1. Si(111), with one H on each top Si atom, then modified (added HF: 1.7 per nm²), recoil ejection of H from the surface, kick along the outward normal to the H atom, which has 1 H-Si bond to the surface and is outermost, 1.15 nm² cell at 0 K, one trajectory after a recoil of 4.474 eV: r²SCAN molecular dynamics outward z-displacement of H at time 1.88 fs 0.54 angstrom, outward z-displacement of H at time 4.05 fs 1.06 angstrom, outward z-displacement of H at time 6.83 fs 1.56 angstrom, outward z-displacement of H at time 10.54 fs 2.02 angstrom, outward z-displacement of H at time 16 fs 2.52 angstrom